DFT results

r2SCAN run on B2 RhGa (110) (Pm-3m) finished: r2SCAN E_ads(CO2, molecular) = -0.09 eV